DFT results

* Al5PBi2Sb2 (R3m), +1.6% biaxial strain in the (0001) plane: LDA computed band gap 0.00 eV
* Al5P2As2Bi (R3m): r²SCAN (remark: without LO-TO splitting) highest-frequency Γ mode without LO–TO splitting 441 cm⁻¹
* Ti2GaSb3 (P-4m2): PBEsol computed band gap 0.00 eV
* Ga2Co3Ge (Cmmm): r2SCAN+rVV10 DOS near E_F (about ±0.2 eV) 0.337 states/eV per atom, spin polarization around the Fermi energy 27.35 %, largest single-site spin moment (m_max) 0.746 μ_B
* SnGe2 (P-3m1), +0.5% biaxial strain in the (0001) plane: BEEF-vdW volume 28.9 Å^3/atom
* Ga5AlCo4Ir2 (I4/mmm): LDA DOS near E_F (about ±0.4 eV) 0.505 states/eV per atom, spin polarization around the Fermi energy 2.89 %, largest single-site spin moment (m_max) 0.108 μ_B
* Au2HgGeTe4 (I-42m), -0.5% uniaxial strain along [100]: PBEsol computed band gap 0.00 eV
* CdAu2SiS3Te (Cm): PET-MAD-S 1.6 (machine-learned potential) (remark: without LO-TO splitting) highest-frequency Γ mode without LO–TO splitting 488 cm⁻¹
* cubic cadmium peroxide, -2.4% biaxial strain in the (110) plane: vdW-DF-C09 volume 12.3 Å^3/atom
* NiRuGe (P4/nmm): PBEsol DOS near E_F (about ±0.2 eV) 1.230 states/eV per atom, spin polarization around the Fermi energy -21.26 %, C11 230.2 GPa, C12 234.5 GPa, C13 182.2 GPa, C33 343.3 GPa
* AuAsTe (Cm): HSE06+D3(BJ) (remark: without LO-TO splitting) highest-frequency Γ mode without LO–TO splitting 231 cm⁻¹
* fcc calcium, +3% uniaxial strain along [111], other dimensions held: MACE-MPA-0 (machine-learned potential) total energy per atom referenced to zero strain 4.371 meV per atom, σ (uniaxial, tension positive) 1.071 GPa